First-principles data

* Si(111) with a monolayer of F (one on each outermost Si atom), etch step (*Si)3SiF + H2O(g) → (*Si)3Si(OH) + HF(g) (H2O replacing F), supercell cross-section 1.15 nm²: HSE06-D3(BJ)//r2SCAN+rVV10 with a ωB97M-V cluster correction (remark: r2SCAN+rVV10 missed its lab check on barriers) E_a (from the adsorbed state) 0.99 eV, E_TS (relative to separated reactants) 0.78 eV, transition-state energy relative to the adsorbed products 0.70 eV, overall energy barrier (largest increase from any state to a subsequent one, including desorption) 0.99 eV
* amorphous In-Ga-Zn-O (In:Ga:Zn = 5:1:6), O atom (bonded to 3 In and 1 Zn; 3.16 Å from the defect) at an O vacancy (charge 0; the missing O was bonded to 1 In and 3 Zn; nearest metals In at 1.5 Å, Zn at 1.5 Å, Zn at 2.4 Å, Zn at 2.9 Å and In at 3.5 Å): DFT-r2SCAN (remark: such values missed their lab check; a learned potential made the glass; it may ionize in a larger cell) C_Q(¹⁷O) 2.56 MHz, EFG asymmetry parameter η 0.54
* short-circuited VN(111)/Hf₀.₅Zr₀.₅O₂(001)/VN(111) capacitor with a polar Pca2_1 film and V-terminated electrodes, cation-ordered monodomain film of 8 cation layers, rocksalt VN electrodes strained to the film lattice, sharp interfaces, P relative to cubic fluorite: LDA on r2SCAN+rVV10 geometries (remark: not checked against measurements) out-of-plane electric field in the film (negative when opposite to the polarization) 1.8 MV/cm
* Si₂N₂O (#36), Cu_Si, charge -2, spin 1/2, about C1 symmetry, nucleus: N with 2 Si at 1.65 Å and 1 Cu at 1.89 Å, 1.89 Å from the atom with the most spin: DD-PBE0 on HSE06 geometries isotropic part of the nitrogen-14 hyperfine tensor 7.94 MHz, dipolar hyperfine coupling T of ¹⁴N (A∥ = A_iso + 2T) 3.13 MHz, C_Q(¹⁴N) -1.14 MHz, Voronoi spin population of the atom 0.056 electrons
* amorphous ternary oxide containing indium and zinc in a mole ratio of 1 to 3, O atom (bonded to 1 In and 3 Zn; 3.10 Å from the defect) at an O vacancy (charge 0; the missing O was bonded to 1 In and 3 Zn; nearest metals In at 1.7 Å, Zn at 1.8 Å, Zn at 1.9 Å, Zn at 2.3 Å and Zn at 3.4 Å): DFT-r2SCAN (remark: such values missed their lab check; a learned potential made the glass) C_Q(¹⁷O) 4.03 MHz, EFG asymmetry parameter η 0.49
* stack of α-In2Se3-type Ga2Se3 (fourfold side down), α-In2Se3-type Ga2Se3 (fourfold side down) and α-In2Se3-type Ga2Se3 (fourfold side up) (bottom to top) in AbBcA BaAcB AcBbA stacking, atomic planes listed from the bottom, A/B/C for anions and a/b/c for cations: rev-vdW-DF2 with spin-orbit coupling (remark: not checked against measurements; rough, as the gap is nearly or fully closed) electrostatic potential offset of layer 2 relative to layer 1 (averaged over each layer's atoms, layers labelled from the bottom) -842.3 mV, electrostatic potential offset of layer 3 relative to layer 2 (averaged over each layer's atoms, layers labelled from the bottom) 31.3 mV
* dissociative electron attachment to gas-phase CHF=CH forming C₂HF⁻ + H, parent molecule: 2-fluorovinyl radical: CCSD(T)//ωB97X-D3(BJ) (remark: not checked against measurements) 0 K thermochemical limit for the reaction 2.27 eV
* gas-phase reaction As(iBu)Cl2 → AsCl2 + iBu: a collision-limit estimate on PBE0-D3(BJ) (remark: not checked against measurements) upper bound on log10(k∞/s⁻¹) at 200 °C -7.7, upper bound on log10(k∞/s⁻¹) at 300 °C -2.9, upper bound on log10(k∞/s⁻¹) at 400 °C 0.5
* CHCHCHCHCH(ads) → CHCHCH(ads) + C₂H₂(ads) on Cu(111): RPBE//rev-vdW-DF2 E_TS − E_IS, with the adsorbed reactant as initial state 1.41 eV
* amorphous InGaZnO4, Ga atom (bonded to 4 O at 1.79 to 1.86 Å), defect-free, quenched sample 8: HSE06 on r2SCAN geometries (remark: such values missed their lab check; a learned potential made the glass) C_Q (e²qQ/h) of ⁷¹Ga -12.7 MHz
* hydroxylated bixbyite Y₂O₃(111) surface with 3.1 bridging OH groups per nm², surface Y atom (bonded to 5 O, and to N of the adsorbate; 1.1 Å below the adsorbate-free surface's top heavy atom) beside the adsorbed product of the step OH* + aniline → NHPh* + H2O, adsorbate coverage of 0.52 per nm²: PBEsol ΔSCF on r2SCAN+rVV10 geometries (remark: its lab check passed, but had no case like this; its calibration, in a metal, may not carry over; the product may have lower forms; less sure for a transition metal in a compound) yttrium 3d5/2 ionisation energy referred to the adsorbate-free surface's vacuum level after calibration against a single measured line 160.15 eV
* the reaction CH3CH2CH2CH3* → CH3CH2CH2CH2* + H* on Si-terminated CoSi2(111): RPBE//rev-vdW-DF2 (remark: the reactant is unbound in this method, so this means little) E_TS − E_IS, with the adsorbed reactant as initial state 1.52 eV